Calculations on polar orthorhombic (Pca21) ZrO2 with La on 3.12% of the cation sites and H on 1.56% of the anion sites (stress-free, one quasi-random Zr31LaO63H cell) with r²SCAN+rVV10 yield an effective number of nearest neighbors of H of 2.8 and an average bond length of H of 2.107 Å.